Computed values

rhombohedral perovskite BiAlO3, -2.25% (0001) biaxial strain; r²SCAN (remark: doubtful); d_min(Bi–first shell) 2.316 angstrom; longest Bi bond length in the first coordination shell 2.484 angstrom